Computed values

According to transition-state theory on optB88-vdW//r²SCAN+rVV10, the reaction MoO2Cl2 → MoO2Cl* + Cl* at a full inhibitor layer of acetic acid (bound by AcOH → C2H3O2* + ½ H2; 7.4 per nm²) on bare W(110) (1.48 nm² cell, gas at 10 Pa) (remark: not checked against measurements; from a constrained structure, not a true saddle; the adsorbed precursor is ionized, so this holds only at about one per cell; the inhibitors move aside, over an unknown barrier; the product can fall back, so it assumes a further step that takes 1 s; with estimated vibrations) has a log10 of the net rate per site in s⁻¹, ignoring competing reactions (250 °C) of -19.1, a log10 of the net rate per site in s⁻¹, ignoring competing reactions (400 °C) of -18.0 and a log10 of the net rate per site in s⁻¹, ignoring competing reactions (550 °C) of -17.3.